First-principles data

[MS2] AlGa₂InP₄ (space group P4̄2m, no. 111), +0.5% biaxial strain in the (001) plane: elastic strain energy = 0.394 meV atom⁻¹, mean in-plane stress (negative in compression) = 0.635 GPa
[DFT (PBEsol)] GaLiSTe (space group Cc, no. 9) (remark: doubtful): harmonic mean of the directional hole effective masses = 0.478 m₀
[SOGGA] InGa4AlSb6 (space group P3m1), -1.5% uniaxial strain along [11-20] (remark: without LO-TO splitting): highest-frequency Γ mode without LO–TO splitting = 323 cm^-1
[r2SCAN+D3(BJ)+SOC] GaLaZn (space group Imm2, no. 44): volume = 22.0 Å^3/atom
[OFR2] C₂CaIr₂ (space group Fddd, no. 70): volume = 14.0 Å^3/atom
[r2SCAN meta-GGA] AuNiSn (space group I4/mmm, no. 139): density ρ = 12.00 g cm⁻³, average nearest-neighbor distance ⟨dNN⟩ = 2.678 Å, lattice parameter a = 4.062 Å, c-axis length = 12.55 Å, mean distance d_avg of the 12 nearest atoms from the Ni site = 2.749 Å
[DFT (PBEsol)] Co₄P₄S₃Se (space group R3, no. 146), +2.4% biaxial strain in the (10-10) plane: calculated bandgap = 0.83 eV
[r2SCAN meta-GGA] CdGaInSe₂Te₂ (space group C2, no. 5), -2.4% uniaxial strain along [001]: volume = 31.2 Å^3/atom
[HSE06 hybrid DFT] Ti2ZrMoC4 (space group Pmmm): density of states within about 0.2 eV of the Fermi energy = 0.297 states/eV per atom
[DFT (PBEsol)] Nb₆PtV (space group Pm3̄, no. 200) (remark: without LO-TO splitting): highest-frequency Γ mode without LO–TO splitting = 274 cm^-1
[PET-OMAD-S (machine-learned potential)] As₄BeCdSi₂ (space group I4̄, no. 82): volume = 21.2 Å^3/atom
[DFT (PBEsol)] Ag₂C₃CuN₃S₃ (space group Cm, no. 8): longitudinal wave speed cL in a polycrystal = 4.059 km/s, polycrystalline transverse sound velocity = 1.742 km/s, Debye temperature derived from elastic moduli = 216.7 K
[DFT (PBEsol)] HLiSe (space group Cc, no. 9), -0.8% uniaxial strain along [001]: volume = 17.4 Å^3/atom
[HSE12] Cd₃GaSr (space group I4mm, no. 107): density of states within about 0.2 eV of the Fermi energy = 0.365 states/eV per atom
[GFN1-xTB (tight binding)] SiSn (space group P6̄m2, no. 187) (remark: without LO-TO splitting): highest-frequency Γ mode without LO–TO splitting = 476 cm^-1
[PET-MAD-S 1.6 (machine-learned potential)] Hf₃NbRh₂ (space group P4/mmm, no. 123): GH = 44.93 GPa, isotropic Young's modulus in the Voigt–Reuss–Hill (VRH) scheme = 121.9 GPa, C11 = 190.0 GPa, C12 = 156.1 GPa, C13 = 98.38 GPa, C33 = 198.3 GPa
[PET-MAD-S 1.6 (machine-learned potential)] Ag3TaS3Te (space group R3m) (remark: without LO-TO splitting): highest-frequency Γ mode without LO–TO splitting = 411 cm^-1
[r2SCAN+rVV10] As₃Co₄Ni₄P (space group I4mm, no. 107): E_f = -0.25 eV atom⁻¹
[HSE06 hybrid DFT] InGaPAs (space group P3m1), -1.6% biaxial strain in the (10-10) plane: calculated bandgap = 0.82 eV
[r2SCAN meta-GGA] HfHgSe₂ (space group P3m1, no. 156): E_f = -1.14 eV atom⁻¹
[DFT (PBEsol)] BeS₂Zn (space group Cm, no. 8): E_f = -0.95 eV atom⁻¹
[SevenNet-0 (machine-learned potential)] CoNi₅ (space group P6̄2m, no. 189), on the lattice of CoPd5 (remark: without LO-TO splitting): highest-frequency Γ mode without LO–TO splitting = 103 cm^-1
[DFT (PBEsol)] Ca₄LiPd₄Zn (space group C2/m, no. 12): density of states within about 0.2 eV of the Fermi energy = 0.428 states/eV per atom, GH = 27.97 GPa, isotropic Young's modulus in the Voigt–Reuss–Hill (VRH) scheme = 72.82 GPa, ν_VRH = 0.302, longitudinal wave speed cL in a polycrystal = 4.333 km/s, polycrystalline transverse sound velocity = 2.309 km/s
[rMS-RPBEl] Cu3Au3Ga2 (space group Fmmm): density of states within about 0.4 eV of the Fermi energy = 0.311 states/eV per atom
[SOGGA] AuIr₂Zn₃ (space group Cmmm, no. 65): density of states within about 0.2 eV of the Fermi energy = 0.191 states/eV per atom
[HSE06 hybrid DFT] Li₄S₄Ti (space group I4̄2m, no. 121): calculated bandgap = 3.55 eV
[WC] Co₄CuSc₅ (space group P4/mmm, no. 123): density of states within about 0.2 eV of the Fermi energy = 0.524 states/eV per atom
[vdW-DF-C09] Al₅In₃ (space group Amm2, no. 38): density of states within about 0.4 eV of the Fermi energy = 0.441 states/eV per atom
[HISS+SOC] Al₈As₃PSb₄ (space group R3m, no. 160): calculated bandgap = 1.05 eV
[r2SCAN+D3(BJ)] Al₄S₄SeTe (space group Cm, no. 8): lattice parameter a = 20.63 Å, lattice parameter b = 3.615 Å, c-axis length = 6.068 Å, density ρ = 3.259 g cm⁻³, average nearest-neighbor distance ⟨dNN⟩ = 2.317 Å, angle β between the conventional lattice vectors a and c = 94.26 degrees
[DFT (PBEsol)] NiOZr₃ (space group Cmcm, no. 63), +1.5% biaxial strain in the (010) plane (remark: without LO-TO splitting): highest-frequency Γ mode without LO–TO splitting = 424 cm^-1
[r2SCAN meta-GGA] MgGa2S3Se (space group P1), on the lattice of CdGa2S3Se (remark: without LO-TO splitting): highest-frequency Γ mode without LO–TO splitting = 351 cm^-1